DFT results

When Ni6Ga2N [P4/mmm] is calculated with DFT (r2SCAN), the magnitude of the N quadrupole coupling constant is 0.828 MHz and the max. NQR freq. (N) is 0.621 MHz.
We ran r2SCAN+rVV10 shifted to the HSE06 gap on C6H6NNaO3S [P21/c] and found that its direct optical absorption onset E_onset at 1 μm⁻¹ is 4.40 eV, its calculated optical absorption onset relative to Eg is 0.27 eV, its direct optical absorption onset E_onset at 10 μm⁻¹ is 4.47 eV, its α at 589 nm (direct transitions only) is 0.00 per μm and its theoretical maximum power conversion efficiency of a 0.5 μm thick solar cell from direct absorption is 0.0 %.
When TaAlGe [C2/c] is calculated with DFT (r2SCAN), the E_form is -0.21 eV atom⁻¹.
We ran DFT (r2SCAN) on Ir2CuGa2 [P4/mbm] and found that its magnitude of the Ga quadrupole coupling constant is 25.1 MHz and its max. NQR freq. (Ga) is 13.7 MHz.
When K2LiUSe4 [P2/m] is calculated with r2SCAN+rVV10, the minimum U–Se interatomic distance is 2.66 Å, the minimum Li–Se interatomic distance is 2.79 Å and the minimum K–Se interatomic distance is 3.21 Å.
We ran DFT (r2SCAN) on RaSrAmSbO6 [P-1] and found that its saturation magnetisation μ_0M_s is 0.45 T.
We ran hybrid DFT (HSE06) on TlCdAsBr6 [P312] and found that its calculated Eg is 3.04 eV.
When TaVO4 [Cmmm] is calculated with r2SCAN+U, the incompressibility is 227 GPa.